Calculated properties

Formula & Case & Method & Remark & Adsorption energy for molecular (undissociated) adsorption, negative if favorable [eV] \\
\hline
clean Cu(111) surface & bis(ethylcyclopentadienyl)ruthenium adsorbed on a full inhibitor layer of thiophene (bound by thiophene → C4H3S* + ½ H2; 4.7 per nm²), less one molecule per cell,, surface cell area 1.48 nm² & r²SCAN+rVV10 & not checked against measurements & -0.95 \\